Calculated properties

amorphous InGaZnO_x (In/Ga/Zn molar ratio 2/3/1), O atom (of those within 4 Å) whose 1s level changes most at an O vacancy (charge 0)
functional: r2SCAN with half a core hole
remark: such values missed their lab check; a learned potential made the glass; some sites may ionize in a larger cell; some sites include a lasting rearrangement of the glass
scatter (1σ) of the centroid of the O K-edge absorption (over 32 sites): 0.39 eV
centroid of the O K-edge absorption (over 528 to 548 eV, with 1 eV broadening, calibrated to ZnO's measured peak, mean over the 6 sites where it's bonded to 2 In and 1 Ga): 538.66 eV
centroid of the O K-edge absorption (over 528 to 548 eV, with 1 eV broadening, calibrated to ZnO's measured peak, mean over the 3 sites where it's bonded to 2 In, 1 Ga and 1 Zn): 538.76 eV
centroid of the O K-edge absorption (over 528 to 548 eV, with 1 eV broadening, calibrated to ZnO's measured peak, mean over the 3 sites where it's bonded to 3 In and 1 Zn): 538.31 eV
centroid of the O K-edge absorption (over 528 to 548 eV, with 1 eV broadening, calibrated to ZnO's measured peak, mean over the 5 sites where it's bonded to 1 In and 2 Ga): 539.05 eV
centroid of the O K-edge absorption (over 528 to 548 eV, with 1 eV broadening, calibrated to ZnO's measured peak, mean over the 4 sites where it's bonded to 1 In, 1 Ga and 1 Zn): 538.46 eV